compound & space group & case & functional & remark & result \\
\hline
rhombohedral PdNi3 & R-3m & (11-20) surface, d_slab = 7.7 Å & DFT-LDA & doubtful: it includes the strain energy of another functional's geometry & surface energy 2.74 J/m² \\
tetragonal Mg4CuZn & I422 & (100) surface, d_slab = 6.5 Å & mBEEF & doubtful & density of electronic states g(E) within roughly 0.2 eV on either side of the Fermi level 0.405 states/eV per atom \\
orthorhombic Zr3GaN & Cmcm & (110) surface, d_slab = 6.4 Å & HSE06 hybrid DFT & doubtful: it includes the strain energy of another functional's geometry & surface energy 2.20 J/m² \\
arsenopyrite-type RhSb2 & - & (001) surface, d_slab = 9.0 Å & vdW-DF3-opt2 & - & work function φ 4.77 eV \\
tetragonal Fe5B2Ga & I4/mcm & - & MACE-MPA-0 (machine-learned potential) & - & formation energy per atom -0.23 eV atom⁻¹ \\
orthorhombic Au8AgIn2 & Immm & V_Au (q = 0) center (12-fold site), relative to the pure elements, supercell of 33 atoms & r2SCAN meta-GGA & - & energy of formation 0.42 eV \\
tetragonal ordered Ta0.2Nb0.8Mn & P4/mmm & - & vdW-DF3-opt1 & - & density of electronic states g(E) within roughly 0.2 eV on either side of the Fermi level 0.324 states/eV per atom \\
hexagonal Sr7Au3 & P63mc & Ba_Sr center (site 1 of 3), doped with 3.57% barium & r2SCAN meta-GGA & - & unit-cell parameter a 11.10 angstrom; unit-cell edge length c 7.270 angstrom; mean distance between the dopant and its 3 nearest neighbours 3.236 angstrom; change in cell volume per atom 0.770 % \\